Compound, Symmetry, Case, Functional, Remark, Result
CaPt₄Si₂, P4₂/mnm, "neutral antisite Pt on the Si sublattice, 28-atom supercell, referenced to the pure elements", SevenNet-l3i5 (machine-learned potential), -, formation energy 1.59 eV
Cr₄TaTi, F-43m, "neutral vacant Cr site, 24-atom supercell, referenced to the pure elements", PET-OMat-S (machine-learned potential), -, formation energy 3.01 eV
AgNi₂Zr₂, P4/mbm, "Al-for-Ni substitution, sublattice concentration 1/12", SevenNet-l3i5 (machine-learned potential), -, ΔE_sub 0.49 eV
NiPt₃Ta, C2/c, -, DFT (PBEsol), without LO-TO splitting, highest phonon wavenumber at q = 0 (without LO–TO splitting) 205 1/cm
cubic NZr, -, -, MS2, -, DOS near EF (about ±0.4 eV) 0.319 states/eV per atom
HfRu₄Zr₅ (110) surface, P4/mmm, 6.9 Å thin film, MACE-MPA-0 (machine-learned potential), -, specific surface energy 1.80 J m⁻²
HfMoN₂, P-6m2, "neutral antisite N on the Hf sublattice, 32-atom supercell, referenced to the pure elements", hybrid DFT (HSE06), doubtful: it includes the strain energy of another functional's geometry, formation energy 10.62 eV
AcZn2VN4, I-42m, "(100) surface, 13.4 Å film", DFT (PBEsol), -, specific surface energy 1.34 J m⁻²
Ag₃RbSe₂, P-3m1, "neutral interstitial Se, 36-atom simulation cell", DFT (PBEsol), -, calculated widest band gap in the vicinity of the Fermi level 1.159 eV; calculated energy separation between the highest filled and lowest empty states 0.000 eV
Al₂InN₄Y, I-4, "neutral H at an interstitial site, 40-atom supercell, referenced to the pure elements", DFT (r2SCAN), -, formation energy 1.50 eV
O₆SrTa₂ (11-20) surface, P-31m, 10.6 Å thin film, DFT (r2SCAN), -, E_vac − E_CBM 3.28 eV
AgSe₂Y (001) surface, P2₁2₁2₁, 20.4 Å thin film, PET-OMat-S (machine-learned potential), -, specific surface energy 0.38 J m⁻²